First-principles data

Al2 O3 (Cm, #8), neutral point defect V_O (3-fold site), 30-atom cell, O-rich
functional: HSE06
remark: doubtful: it includes the strain energy of another functional's geometry
formation enthalpy: 6.93 eV

Pt3 Sr1 (R3̄m, #166), neutral point defect V_Sr (16-fold site), 36-atom cell, Pt-rich
functional: r²SCAN
formation enthalpy: 0.21 eV

La2Pt2SbP (P3m1), neutral P-on-Pt antisite (next to 3 Sb), 24-atom cell, from the pure elements
functional: PET-OMAD-S (machine-learned potential)
formation enthalpy: 1.28 eV

Mg4La2IrCu (Amm2), neutral Ir-on-Mg antisite (next to 1 Cu, 2 Ir, 5 La and 4 Mg), 24-atom cell, from the pure elements
functional: r²SCAN
formation enthalpy: 0.20 eV

Au2 Ba5 Rh1 (Pbam, #55), neutral point defect V_Ba (next to 2 Rh), 32-atom cell, from the pure elements
functional: PBEsol
formation enthalpy: 1.63 eV

zinc-blende SnC, neutral point defect C_Sn, 32-atom cell, C-rich
functional: PBEsol
formation enthalpy: 5.15 eV

Br2 Cs2 I4 Nb1 (I4/mmm, #139), neutral point defect V_Cs, 36-atom cell, from the pure elements
functional: LDA
remark: doubtful: it includes the strain energy of another functional's geometry
formation enthalpy: 3.49 eV

Pd3 Pt2 (I4/mmm, #139), neutral point defect V_Pd (next to 8 Pd and 4 Pt), 25-atom cell, Pd-rich
functional: r2SCAN+SOC
remark: doubtful: it includes the strain energy of another functional's geometry
formation enthalpy: 1.21 eV

Ga5 Pd1 Sc3 (P31m, #157), neutral point defect V_Sc, 27-atom cell, from the pure elements
functional: PET-MAD-S 1.6 (machine-learned potential)
formation enthalpy: 3.03 eV

ordered In₀.₅Ga₀.₅S (P6₃mc, #186), neutral point defect V_Ga, 32-atom cell, from the pure elements
functional: rev-vdW-DF2
formation enthalpy: 2.58 eV

Ba1 La1 Pd2 Sb2 (P3̄m1, #164), neutral point defect Ba_La, 24-atom cell, from the pure elements
functional: r²SCAN
remark: doubtful
formation enthalpy: 1.15 eV

Cu1 Ge4 Ni3 Y2 (P4̄m2, #115), neutral point defect V_Ge (site 2 of 3), 30-atom cell, from the pure elements
functional: HSE06
remark: doubtful: it includes the strain energy of another functional's geometry
formation enthalpy: 1.87 eV

Sr2Mg2SiGe (P4mm), neutral Mg vacancy, 24-atom cell, from the pure elements
functional: r²SCAN
formation enthalpy: 2.00 eV

Zr2NiAl8 (P4/mmm), neutral Zr vacancy, 33-atom cell, from the pure elements
functional: r2SCAN+SOC
formation enthalpy: 1.99 eV

TaNbW6 (Cmmm), neutral W-on-Ta antisite, 32-atom cell, from the pure elements
functional: r²SCAN
formation enthalpy: 0.23 eV

Al5 Ga1 In1 P7 (R3m, #160), neutral point defect Al_P (site 5 of 7), 42-atom cell, from the pure elements
functional: r²SCAN
remark: doubtful: it includes the strain energy of another functional's geometry
formation enthalpy: 4.47 eV

As1 P1 Rh1 (P1, #1), neutral point defect V_P (site 2 of 2), 36-atom cell, from the pure elements
functional: PBEsol
formation enthalpy: 3.19 eV

Cd1 Pb4 S1 Te4 (C2/m, #12), neutral point defect V_Te (next to 3 Cd and 3 Pb), 30-atom cell, from the pure elements
functional: r²SCAN
formation enthalpy: 2.17 eV

Ag1 Ni1 Te2 (R3̄m, #166), neutral point defect Oᵢ, 28-atom cell, from the pure elements
functional: r2SCAN+rVV10
remark: doubtful: it includes the strain energy of another functional's geometry
formation enthalpy: -0.98 eV

Cu9 Pd2 Pt1 (P4/mmm, #123), neutral point defect V_Cu (site 1 of 4), 48-atom cell, from the pure elements
functional: r2SCAN+SOC
remark: doubtful: it includes the strain energy of another functional's geometry
formation enthalpy: 1.39 eV

ordered Sc₀.₅In₀.₅N (C2/c, #15), neutral point defect V_N (next to 4 In and 2 Sc), 32-atom cell, from the pure elements
functional: r2SCAN+D3(BJ)-ATM
formation enthalpy: 2.82 eV

In2 La1 Pd3 (P6₃/mmc, #194), neutral point defect V_In, 36-atom cell, from the pure elements
functional: HSE06
remark: doubtful: it includes the strain energy of another functional's geometry
formation enthalpy: 2.02 eV

Ge6SSe4Te (P1), neutral Cu interstitial, 24-atom cell, from the pure elements
functional: PET-MAD-S 1.6 (machine-learned potential)
remark: doubtful: this method may have relaxed the cell to another structure than the given one
formation enthalpy: 0.97 eV

Ba3 Nb1 O9 Sc2 (P3̄m1, #164), neutral point defect Nb_Sc, 30-atom cell, from the pure elements
functional: PET-OMAD-S (machine-learned potential)
formation enthalpy: -2.30 eV